Calculated properties

Within r2SCAN molecular dynamics, one impact of a neutral 50 eV Ar atom on Br/Si(100)-(2×1) (two Br per dimer, one on each atom) (incident at 30° from the normal, on a line that passes 1.79 Å from Br 2.1 Å above the top and 1.40 Å from Si at the top, slab at 0 K) (remark: one trajectory, not a mean) is found to have a kinetic energy of the remaining atoms at the end of the simulation (496 fs) of 9.14 eV, an end-of-run PE gain (after 496 fs) of 16.14 eV and an E_diss (damping into the surrounding solid, end of the 496 fs run) of 21.07 eV.
One impact of a neutral 50 eV Ar atom on Ge(100)-(2×1), with one Cl on each dimer atom (incident along the normal, aimed at a point 0.1 Å from the middle of the widest gap between the top atoms, on a line that passes 0.09 Å from Ge 2.6 Å below the top and 1.91 Å from Ge 4.0 Å below the top, slab at 0 K) was studied in r2SCAN molecular dynamics (remark: the slab is thin for this impact; one trajectory, not a mean), where its kinetic energy of the remaining atoms at the end of the simulation (366 fs) equals 4.64 eV, its end-of-run PE gain (after 366 fs) equals 11.66 eV and its E_diss (damping into the surrounding solid, end of the 366 fs run) equals 4.21 eV.